First-principles data

r²SCAN+rVV10 with HSE06 band edges predicts that I4/mmm Ba2ZrS4(001) on Fm-3m KI(100) has a VBM of the film relative to the substrate of 1.19 eV and a CBM of the film relative to the substrate of -2.16 eV.

r²SCAN+rVV10 with HSE06 band edges predicts that orthorhombic PbZrO₃(100) on a cubic IrP₃(110) substrate has a VBM of the film relative to the substrate of -2.16 eV and a CBM of the film relative to the substrate of 0.679 eV.